Computed values

[vdW-DF2] CpH adsorbed on bare Ir(111), associative (non-dissociative) adsorption at 0.98 nm⁻²: min. d(C–Ir), adsorbate C to surface Ir = 2.19 Å